Computed values

PbZn$_{4}$Te$_{5}$ (R$\bar{3}$m, no. 166), pressure: 3 GPa by r²SCAN → volume 24.3 Å³ per atom